Calculated properties

Formula & Symmetry & System & Method & Result \\
\hline
monoclinic Mo$_4$MgCa$_3$O$_{16}$ & C2 & +4.5% shear, axes [001] and [010] & DFT-r2SCAN & calculated E$_{gap}$ 3.23 eV \\
hexagonal AlWTiC & P$\bar{6}$m2 & +1% [1$\bar{1}$00] uniaxial strain, lateral dimensions fixed & PET-MAD-S 1.6 (machine-learned potential) & elastic strain energy 1.206 meV per atom; axial stress under uniaxial loading (tensile positive) 2.949 GPa \\
ScIn3AlN5 & Imm2 & - & DSH & calculated lowest direct band-gap energy E$_{dir}$ 1.836 eV \\
C6N6Te3 & P21/m & - & DFT (LDA) & m$_e$* 0.64 m0 \\